DFT results

Crystal	Space group	Theory	Lowest optical phonon at Γ (negative if imaginary) by r2SCAN [cm⁻¹]	Highest phonon at Γ without the LO shift by r2SCAN [cm⁻¹]	Lowest phonon among the waves that double the cell (negative if imaginary) by r2SCAN [cm⁻¹]	Most imaginary phonon (negative, or 0 if there is none) by r2SCAN [cm⁻¹]	Top of the phonon spectrum by r2SCAN [cm⁻¹]	Mean phonon frequency by r2SCAN [cm⁻¹]
Cu6Zn2Al	Immm	r²SCAN, harmonic	119	303	77	0	307	169